{"formula": "InAlN₂", "sg": "#156", "case": "sheared by +1.2% between the [1-100] and [0001] axes", "xc": "DFT (PBE)", "hole mass (harmonic mean over directions) [m_e]": 0.494, "energy relative to the unstrained cell [meV/atom]": 0.356, "shear stress [GPa]": 0.716}